First-principles data

According to r2SCAN, Mg4Cu2In5 (P2/m) has an elastic constant (C46) of 0.5 GPa.

At the r2SCAN level, MoPt3Rh4 (I4/mmm) shows an elastic constant (C11) of 420 GPa, an elastic constant (C12) of 218 GPa, an elastic constant (C13) of 203 GPa, an elastic constant (C33) of 411 GPa, an elastic constant (C44) of 146 GPa and an elastic constant (C66) of 174 GPa.

According to r2SCAN+rVV10, Se3SnSr (Pnma) has an elastic constant (C11) of 71.3 GPa, an elastic constant (C12) of 38.9 GPa, an elastic constant (C13) of 41.0 GPa, an elastic constant (C22) of 101 GPa, an elastic constant (C23) of 29.7 GPa and an elastic constant (C33) of 82.1 GPa.

According to r2SCAN, Al2CaIr (Pnma) has an elastic constant (C44) of 72.0 GPa, an elastic constant (C55) of 30.5 GPa and an elastic constant (C66) of 68.3 GPa.